CuAu-I ordered InGaAs2 in P-4m2, Si on In's site next to Zn on Ga's site, In and Ga in alternate (001) planes (the real alloy is mostly random), charge 0, C1 symmetry, local vibrational mode: the 3rd highest of 3 / HSE06 at r2SCAN's lattice / harmonic wavenumber (64-site cell, one k-point) 357 cm-1
reaction Ta((CH3)3CN)(HN(CH3)2)N* → Ta((CH3)3CN)N* + HN(CH3)2* on N-terminated ε-TaN(10-11) / rev-vdW-DF2 (remark: this method missed its lab check; the barrier may be far too high, as the path may not begin at the reactant's lowest pose; the saddle is mainly another motion than the bond's breaking) / activation barrier from the adsorbed reactant 1.22 eV
surface dissociation step HCN* + * → CN* + H* on Al/Ru-terminated RuAl(110) / RPBE//rev-vdW-DF2 / activation barrier from the adsorbed reactant 0.90 eV / energy of the transition state relative to the gas-phase reactant -0.58 eV
elementary step (CH3)2NNH2* → N(CH3)2* + NH2* over Ir(111) at a (Cp) precoverage of 1.9 per nm², 1.61 nm² cell / optB88-vdW//rev-vdW-DF2 (remark: the same calculation in rev-vdW-DF2 missed its lab check on clean surfaces' barriers; the layer has a lower arrangement that the search missed) / activation barrier from the adsorbed reactant 0.28 eV
clean rhodium (111) surface, ordered monolayer of the alkyne C10H18 (R-C≡CH → RCC* + ½ H2, R = octyl) / rev-vdW-DF2 (remark: this kind of calculation missed its lab check) / packing density with the lowest energy per molecule (out of 4.02, 4.6 and 5.36) 4.02 molecules/nm²
AlCl3* + CuCl* → AlCl4* + Cu* step on the (101) facet of θ-phase CuAl2 with Al/Cu termination / r2SCAN+rVV10//rev-vdW-DF2 (remark: this method puts whole depositions too far uphill) / reaction energy (each species adsorbed separately) 0.57 eV
amorphous oxide of Ga and Zn in the atomic ratio 1:1, O atom (neighbours Ga at 1.83 Å (which has 5 O), Zn at 1.96 Å (4 O), Zn at 1.98 Å (4 O)), defect-free, quenched sample 3, 1 eV broadening, energy scale calibrated to ZnO's measured peak / LAK with a full core hole on r2SCAN geometries (remark: such values missed their lab check; a learned potential made the glass) / onset of the O K-edge absorption (where the cross-section reaches 0.25 Mb) 531.93 eV / centroid of the O K-edge absorption (over 528 to 548 eV) 538.57 eV / peak energy of the O K-edge absorption (1st of 4 peaks) 534.0 eV / peak energy of the O K-edge absorption (2nd of 4 peaks) 535.5 eV / peak energy of the O K-edge absorption (3rd of 4 peaks) 537.2 eV / peak energy of the O K-edge absorption (4th of 4 peaks) 545.9 eV
an Al vacancy near the interface of Al2O3 on Al0.25Ga0.75N(0001), 3.4 Å into the Al0.25Ga0.75N from interface 1, the Ga face, (0001), of Al0.25Ga0.75N against Al2O3, at a site bonded to 4 N / r2SCAN (remark: one site in one model; shallow levels aren't counted; the defect moves or rebonds away from this site; a broken-symmetry spin state) / stable charge with the Fermi level at the VBM of Al0.25Ga0.75N 3 e / stable charge with the Fermi level at the CBM of Al0.25Ga0.75N -3 e
amorphous InGaZnO4 surface model (OH coverage = 6.9 nm⁻²), band of the Zr-Cl stretch of Cl bonded to Zr (one mode per cell) at the reacting site before the step O-ZrCl3* + H2O → O-ZrCl2(OH)* + HCl (earlier: ZrCl4 binds at O-H and loses Cl as HCl), 1.2 nm² cell / r2SCAN+rVV10 (remark: such values missed their lab check in r2SCAN+rVV10; one small patch, and a learned potential made the glass; other bonds also changed, which the equation doesn't show) / harmonic wavenumber 409 cm-1 / harmonic wavenumber with D in place of H 407 cm-1
tetragonal SrTiO3 in I4/mcm, Os on Ti's site, charge +3, spin 1/2, about C1 symmetry, nucleus: O with 1 Os at 1.82 Å, 1 Ti at 2.22 Å and 2 Sr at 2.77 to 2.82 Å, 1.82 Å from the atom with the most spin / HSE06 (remark: some of the distortion may be the host's own) / net p spin on the atom (in its PAW sphere) -0.026 electrons
adsorbate-free rutile-type SnO2(110), ordered monolayer of the phosphonic acid C2H7O3P (R-PO(OH)2 → RPO3H* + H*, R = ethyl, H* on a surface anion), 4.66 molecules per nm², 2 per cell / optB88-vdW on rev-vdW-DF2 geometries (remark: not checked against measurements; sensitive to the slab's thickness; not every molecule is bonded to the surface) / reaction energy per molecule (from the uncoated surface and the gas, negative if favourable) -2.85 eV
a shorted capacitor of polar (Pca21) HfO2 (001) between W(110) electrodes, 8 cation planes thick, bcc W strained to fit the film, abrupt single-domain model, polarization counted from cubic fluorite, with 1/2 N added for each outermost cation at its top interface, polarized toward the top interface / r2SCAN+rVV10 (remark: the same calculation in HSE06 missed its lab check) / electron barrier (interface that the polarization points away from) 1.80 eV / electron barrier (interface that the polarization points toward) 1.98 eV / hole barrier (interface that the polarization points away from) 3.18 eV / hole barrier (interface that the polarization points toward) 3.00 eV